{"formula": "RuB", "sg": "P6_3/mmc, #194", "xc": "r2SCAN meta-GGA", "basal-plane ρλ [10⁻¹⁶ Ω m²]": 8.072, "ρλ along the c-axis [10⁻¹⁶ Ω m²]": 45.65, "relative energy vs. the P-6m2 polymorph [meV/atom]": 68.70}
{"formula": "body-centered cubic Ta", "case": "+1.2% uniaxial deformation along [111]", "xc": "WC", "basal-plane ρλ [10⁻¹⁶ Ω m²]": 4.216, "ρλ along the c-axis [10⁻¹⁶ Ω m²]": 4.188}
{"formula": "NiCu3", "sg": "I4/mmm", "xc": "r²SCAN+rVV10", "basal-plane ρλ [10⁻¹⁶ Ω m²]": 8.536, "ρλ along the c-axis [10⁻¹⁶ Ω m²]": 7.306}
{"formula": "Ti3Cu", "sg": "I4/mmm, #139", "xc": "r2SCAN meta-GGA", "basal-plane ρλ [10⁻¹⁶ Ω m²]": 7.909, "ρλ along the c-axis [10⁻¹⁶ Ω m²]": 13.21}
{"formula": "hexagonal MoP", "case": "+1.5% equibiaxial strain in (0001)", "xc": "optB88-vdW", "basal-plane ρλ [10⁻¹⁶ Ω m²]": 12.94, "ρλ along the c-axis [10⁻¹⁶ Ω m²]": 9.294, "energy relative to the unstrained structure [meV/atom]": 7.056, "average in-plane stress (tensile positive) [GPa]": 5.202}
{"formula": "LaAgNiZn", "sg": "R3m, #160", "case": "lattice parameters set to LaRhNiZn values", "xc": "r2SCAN meta-GGA", "basal-plane ρλ [10⁻¹⁶ Ω m²]": 10.72, "ρλ along the c-axis [10⁻¹⁶ Ω m²]": 23.70}
{"formula": "AgSb3", "sg": "P4/mmm, #123", "case": "lattice parameters set to AgIn3 values", "xc": "r2SCAN meta-GGA", "basal-plane ρλ [10⁻¹⁶ Ω m²]": 7.040, "ρλ along the c-axis [10⁻¹⁶ Ω m²]": 10.38}
{"formula": "Rh2IrAl3", "sg": "P4/mmm", "xc": "DFT (PBEsol)", "basal-plane ρλ [10⁻¹⁶ Ω m²]": 19.25, "ρλ along the c-axis [10⁻¹⁶ Ω m²]": 22.86, "VRH Poisson's ratio": 0.284, "longitudinal wave velocity of the polycrystalline aggregate [km/s]": 6.104, "polycrystalline shear wave velocity [km/s]": 3.350, "elastic-constant Debye temperature T_D [K]": 470.4}